Calculated properties

PBEsol run on AgTeI (C2/m), (010) facet, film 4.2 angstroms in thickness finished: electron affinity (EA) = 4.9 eV
PBEsol run on NaSe (P63/mmc), (11-20) facet, film 7.0 angstroms in thickness finished: electron affinity (EA) = 3.5 eV
r²SCAN+D3(BJ)-ATM run on Cu2SnCl6, Au-on-Cu substitution (AuCu) in a sheet, 1 in every 8 substituted finished: electron affinity (EA) = 5.0 eV
r2SCAN run on Cs2MnBr6, film, in (111) orientation,, about 12 Å thick, orientation given in the ordered crystal's axes, with potassium in place of the outermost cesium finished: electron affinity (EA) = 5.8 eV
r²SCAN+rVV10 run on PbO (Pnma), 2D sheet, 2 ML finished: electron affinity (EA) = 2.5 eV
r²SCAN+D3(BJ)-ATM run on In3Ga2P2As3 (Cm), (010) surface, 6.2 Å film finished: electron affinity (EA) = 4.6 eV
r2SCAN run on La2SnSe5 (Pbam), (100) facet, film 8.1 angstroms in thickness finished: electron affinity (EA) = 5.3 eV
r2SCAN run on SrCaHgAs2 (Cmc21), (100) facet, film 8.7 angstroms in thickness finished: electron affinity (EA) = 3.2 eV
PBEsol run on HgZn4S4Se (Imm2), (100) facet, film 5.8 angstroms in thickness finished: electron affinity (EA) = 4.0 eV
BEEF-vdW run on Mg3MnO4 (I4/mmm), (100) facet, film 8.5 angstroms in thickness (remark: not the ground state) finished: electron affinity (EA) = 2.5 eV
r²SCAN+D4 run on wurtzite BP (P63mc), (10-10) facet, film 13.8 angstroms in thickness finished: electron affinity (EA) = 4.4 eV
vdW-DF3-opt2 run on Zn2Ge3O8, film, in (100) orientation,, roughly 10 angstroms thick, using the ordered phase's crystallographic axes finished: electron affinity (EA) = 4.3 eV
HISS run on MgMn2Cl6 (C2/m), sheet, 1 layer (remark: not the ground state) finished: electron affinity (EA) = 2.7 eV
TASK run on NaAuC2 (P4/mmm), (110) surface, 10.5 Å film finished: electron affinity (EA) = 3.0 eV
WC run on ScNbO4 (C2/m), (110) facet, film 3.7 angstroms in thickness finished: electron affinity (EA) = 3.3 eV
WC run on MgHg3ZnTe5 (R3m), (11-20) facet, film 6.8 angstroms in thickness finished: electron affinity (EA) = 3.7 eV